According to r2SCAN+U, YCu3Cr4O12 (No. 204) has a shear modulus of 114 GPa and an E of 295 GPa.

According to r²SCAN, InHf3N2 (No. 194) has a shear modulus of 117 GPa and an E of 290 GPa.

At the r²SCAN level, Ca6VO8 (No. 225) shows a shear modulus of 77 GPa and an E of 189 GPa.

At the r2SCAN+rVV10 level, NbS2BrCl (No. 2) shows a shear modulus of 16 GPa and an E of 40 GPa.

According to r2SCAN+rVV10, La11Cu4In9 (Cmmm) has a shear modulus of 26 GPa and an E of 68 GPa.

At the r²SCAN level, Mg3Se2S (Cc) shows a shear modulus of 19 GPa and an E of 50 GPa.

According to r²SCAN, Ba4SI3 (No. 13) has a shear modulus of 13 GPa and an E of 34 GPa.

At the r²SCAN level, Mg3(BO3)2 (Pnnm) shows a shear modulus of 86 GPa and an E of 213 GPa.